Simulation summary

## 4H-carborundum, Si-Al pair ($\mathrm{Si_{C}}$–$\mathrm{Al_{Si}}$), 4H polytype, charge 0, spin 1/2, on the quasi-cubic site of C and the quasi-cubic site of Si, about C3v symmetry, nucleus: C with 4 Si at 1.87 to 1.90 Å, 3.2 Å from the atom with the most spin, mean of 3 alike
HSE06 results
¹³C hyperfine A-tensor eigenvalue closest to zero: 8.54 MHz
intermediate-magnitude principal value of the ¹³C hyperfine tensor: 8.88 MHz
largest-magnitude principal component of the carbon-13 HFC tensor: 18.1 MHz
core contribution to A$_{iso}$(¹³C): -3.18 MHz

## cubic diamond (carbon), substitutional Pt ($\mathrm{Pt_{C}}$), charge -2, spin 1, about C3v symmetry, nucleus: C with 4 C at 1.51 to 1.56 Å, 3.86 Å from the atom with the most spin, mean of 3 alike
HSE06 results
remark: the ground state is unsure
¹³C hyperfine A-tensor eigenvalue closest to zero: 6.80 MHz
intermediate-magnitude principal value of the ¹³C hyperfine tensor: 6.86 MHz
largest-magnitude principal component of the carbon-13 HFC tensor: 8.81 MHz
core contribution to A$_{iso}$(¹³C): -0.45 MHz